DFT results

crystal & system & method & remark & result \\
\hline
clean (110) surface of tungsten & MoF6 adsorbed on a full inhibitor layer of butylphosphonic acid (bound by BuPO3H2 → PC4H10O3* + ½ H2; 5.4 per nm²), less one molecule per cell,, 1.48 nm² cell, gas at 10 Pa & transition-state theory on rev-vdW-DF2//r2SCAN+rVV10 & not checked against measurements; the reference layer relaxed to a lower form; with estimated vibrations & lg θ$_{eq}$ for molecular adsorption at 400 °C, with no reactions considered 0.0 \\
clean (0001) surface of ruthenium & bis(ethylcyclopentadienyl)manganese adsorbed, 1.01 nm² cell, gas at 10 Pa & transition-state theory on optB88-vdW//r2SCAN+rVV10 & not checked against measurements; crowded by its periodic images; the adsorbed molecule has a nearly broken bond; the gas's spin state is unsure & lg θ$_{eq}$ for molecular adsorption at 250 °C, with no reactions considered 0.0 \\
a-HfO$_{2}$ with 6.7 F/nm² & MoO2Cl2 adsorbed, 1.19 nm² cell, gas at 10 Pa & transition-state theory on ωB97M-V//r2SCAN+rVV10 & not checked against measurements; includes a rearrangement of the surface; one patch of a glass that a learned potential made; the slab has a lower form & lg θ$_{eq}$ for molecular adsorption at 250 °C, with no reactions considered -1.6 \\
clean (110) surface of copper & HfCl4 adsorbed on a full inhibitor layer of butanethiol (bound by BuSH → C4H9S* + ½ H2; 5.6 per nm²), less one molecule per cell,, 1.08 nm² cell, gas at 10 Pa & transition-state theory on r2SCAN+rVV10 & not checked against measurements; with estimated vibrations & lg θ$_{eq}$ for molecular adsorption at 250 °C, with no reactions considered -8.8 \\
clean TiN(100) surface & RuO4 adsorbed on a full inhibitor layer of methanethiol (bound by MeSH → CH3S* + ½ H2; 6.2 per nm²), 1.78 nm² cell, gas at 10 Pa & transition-state theory on r2SCAN+rVV10 & not checked against measurements; with estimated vibrations & lg θ$_{eq}$ for molecular adsorption at 250 °C, with no reactions considered 0.0 \\
NH$_{2}$-terminated α-cristobalite SiO$_{2}$(101) (4.9 NH$_{2}$/nm²) & (cyclopentadienyl)tris(dimethylamido)hafnium adsorbed, 1.63 nm² cell, gas at 10 Pa & transition-state theory on ωB97M-V//r2SCAN+rVV10 & not checked against measurements; the slab has a lower form; the surface is metastable, as it has a lower form & lg θ$_{eq}$ for molecular adsorption at 250 °C, with no reactions considered -6.5 \\
clean (110) surface of molybdenum & Mo(CO)6 adsorbed on a full inhibitor layer of acetic acid (bound by AcOH → C2H3O* + O* + ½ H2; 3.9 per nm²), less one molecule per cell,, 1.54 nm² cell, gas at 10 Pa & transition-state theory on r2SCAN+rVV10 & not checked against measurements; with estimated vibrations & lg θ$_{eq}$ for molecular adsorption at 250 °C, with no reactions considered -5.7 \\